Q: What does r2SCAN meta-GGA give for a Pt3Ga/amorphous HfSiO4 stack (remark: a learned potential made the glass; this method failed a lab check: effective work function on HfO₂)?
A: The effective gate work function φm,eff is 5.03 eV.

Q: What does r2SCAN meta-GGA give for a Ca3Pt/amorphous SiO2 stack (remark: a learned potential made the glass)?
A: The effective gate work function φm,eff is 2.90 eV and the Φm of the separated electrode is 2.70 eV.

Q: What does r2SCAN meta-GGA give for a Hf/amorphous Al2O3 stack (remark: a learned potential made the glass; this method failed a lab check: effective work function on HfO₂)?
A: The effective gate work function φm,eff is 3.54 eV.

Q: What does r2SCAN meta-GGA give for LaPt on amorphous Al2O3 (remark: a learned potential made the glass; this method failed a lab check: effective work function on HfO₂)?
A: The effective gate work function φm,eff is 3.43 eV.